## InPd2Ti2Sb (I-42d), at 600 kelvin
r²SCAN results
κL: 5.6 W/mK
lattice thermal conductivity κl in the absence of isotopic disorder: 5.7 W/mK
phonon thermal conductivity κph in grains of size 100 nm: 3.4 W/mK
lattice contribution to the thermal diffusivity: 2.7 mm²/s
volumetric specific heat at constant volume: 2.08 MJ/(m³ K)
heat-capacity-weighted anharmonic phonon linewidth as a percentage of frequency: 1.5

## SnK2O2 (P212121), at 300 kelvin
r²SCAN results
phononic part of the thermal conductivity for heat flow along the crystallographic a axis: 1.3 W/mK
lattice thermal conductivity along the b axis: 1.2 W/mK
c-axis phonon thermal conductivity kph: 0.79 W/mK